Computed values

MgHfCuIn (Imm2) | AM05 | density of states within about 0.4 eV of the Fermi energy: 0.384 states/eV per atom
Hf₃ScTi₄As₄ (I4mm), on the lattice of Hf3ScTi4P4 | v2-sregTM | density of states within about 0.4 eV of the Fermi energy: 0.529 states/eV per atom
MgHfAsP (P2/m) | DFT-LDA | density of states within about 0.4 eV of the Fermi energy: 0.191 states/eV per atom | ΔE_mix vs. R3̄m MgHfAs₂ and R3̄m MgHfP₂: 10.49 meV atom⁻¹
FrRbSeS₃ (Cm) | DFT (PBEsol) | density of states within about 0.4 eV of the Fermi energy: 0.488 states/eV per atom | maximum zone-centre phonon frequency ω_max of the modelled cell: 529.9 1/cm
InB₅P₄As₂ (P3m1) | HSE06 hybrid DFT | density of states within about 0.4 eV of the Fermi energy: 0.110 states/eV per atom
HfTa2Pt2S10 (C2/m), -1.5% biaxial strain in the (100) plane | rVV10 | density of states within about 0.4 eV of the Fermi energy: 0.300 states/eV per atom | E(ε) − E(0): 3.349 meV atom⁻¹ | direction-averaged in-plane stress σip (positive for tension): -1.749 GPa
Nb₄TaTi₃Si₄ (C2/m) | r²SCAN+SOC | density of states within about 0.4 eV of the Fermi energy: 0.566 states/eV per atom
ordered NiSn₁.₂₅Ge₀.₇₅ (P4̄3m) | DFT (PBEsol) (remark: doubtful) | density of states within about 0.4 eV of the Fermi energy: 0.378 states/eV per atom
Pd₂InF₈ (C2/m), +1% uniaxial strain along [010], other dimensions held | rMS-RPBEl | density of states within about 0.4 eV of the Fermi energy: 0.219 states/eV per atom
Fe₄CoNi (P2/m) | HSE06 hybrid DFT | density of states within about 0.4 eV of the Fermi energy: 0.358 states/eV per atom | spin polarization near EF: -37.87 % | maximum local spin moment: 3.318 μ_B
Nb₂MoPt (Immm) | HSE06 hybrid DFT | density of states within about 0.4 eV of the Fermi energy: 0.882 states/eV per atom
La2Pt2SbAs (C2/m) | r2SCAN meta-GGA | density of states within about 0.4 eV of the Fermi energy: 0.344 states/eV per atom | maximum zone-centre phonon frequency ω_max of the modelled cell: 210.5 1/cm